Calculations on LiOCN (R3m) with HSE06+D3 yield a theoretical bandgap of 6.39 eV.
Calculations on tetragonal FrLi(N3)2 (I-42d, no. 122) with HSE06 yield a theoretical bandgap of 5.64 eV.
Calculations on Ca5Ge5H2Br14 (P3m1) with HSE06 with spin-orbit coupling yield a theoretical bandgap of 1.05 eV.
Calculations on rhombohedral Tl2O (thallium(I) oxide) (R-3m, no. 166) with HSE06 yield a theoretical bandgap of 0.76 eV.
Calculations on tetragonal RbICl (I4/mmm, no. 139) with HSE06 yield a theoretical bandgap of 2.83 eV.
With HSE06, we obtain for SrAgBi (P63/mmc) a theoretical bandgap of 0.00 eV.
Calculations on rhombohedral Na5As2H (R3m, no. 160) with HSE06 yield a theoretical bandgap of 1.05 eV.
With r2SCAN+rVV10, we obtain for SiS4 (I41/amd) a theoretical bandgap of 0.59 eV.
With DD-r2SCANH, we obtain for tetragonal Li2CN2 (lithium cyanamide) (I4/mmm, no. 139) a theoretical bandgap of 6.64 eV.
With HSE06, we obtain for monoclinic Ba2Mg2SeS3 (Cm, no. 8) a theoretical bandgap of 3.10 eV.
With HSE06, we obtain for orthorhombic Be(OH)F (Pmn2_1, no. 31) a theoretical bandgap of 7.89 eV.
Calculations on rhombohedral SrLaSn2As3 (R3m, no. 160) with HSE06 yield a theoretical bandgap of 0.20 eV.
Calculations on orthorhombic K2TiGeSe4 (Fddd, no. 70) with HSE06 yield a theoretical bandgap of 2.53 eV.
Calculations on CsCoTi2O6 (Immm) with r2SCAN+rVV10 yield a theoretical bandgap of 1.32 eV.
With HSE06, we obtain for tetragonal Cu3TaPdTe4 (P-42m, no. 111) a theoretical bandgap of 1.19 eV.
With r2SCAN, we obtain for rhombohedral LaNiH6 (R-3m, no. 166) a theoretical bandgap of 0.00 eV.